| compound | symmetry | case | method | real part of the complex refractive index at 248 nm from HSE06 bands | birefringence at 248 nm from the HSE06 band structure |
|---|---|---|---|---|---|
| Ga2 Ge1 Te1 | P-4m2, No. 115 | wavelength: 248 | HSE | 2.64 | 0.094 |
| Pb2 S1 Te1 | R-3m, No. 166 | wavelength: 248 | HSE | 1.17 | 0.168 |